Computed values

SevenNet-0 (machine-learned potential) predicts that willemite-II silicon nitride has a ΔE relative to P31c of 91.83 meV atom⁻¹.